r2SCAN+rVV10 predicts that the Mn_6 cluster on α-cristobalite SiO$_2$(101) (2.4 OSiMe3/nm², 2.4 OH/nm²) (minimum-energy configuration found, non-reacted with the surface) (remark: this method missed its lab check; may include a change of the surface itself; an atom lies within the surface; rests on an intact structure that is metastable against reacting with the surface; its magnetic state differs between methods) has a binding energy per atom relative to free atoms (positive = bound) of 1.46 eV, a fragmentation energy into adsorbed clusters of 4 and 2 atoms of 2.63 eV and a fragmentation energy into adsorbed clusters of 3 and 3 atoms of 3.04 eV. HSE06+D3(BJ)//r2SCAN+rVV10 gives Mn_4 on bare Si(100)-p(2×2) featuring buckled surface dimers, no passivation (minimum-energy configuration found, non-reacted with the surface) (remark: the same calculation in r2SCAN+rVV10 missed its lab check; its magnetic state differs between methods; the flat form isn't level) a binding energy per atom relative to free atoms (positive = bound) of 2.77 eV.